Computed values

formula  system  method  remark  ionization energy averaged over both surfaces [eV]  mean of the top- and bottom-surface EAs [eV]  computed E_gap (counting any surface states) [eV]
slab model of the monoclinic HfO2 (-111) surface (P21/c, free-standing, 8 cation layers)  F substituted for O at 2 F per O, 4 O replaced per 44 Å² on each face  one-shot HSE06 on r2SCAN+rVV10 orbitals and geometries  not checked against measurements; the k-mesh can miss a band edge  10.72  4.91  5.81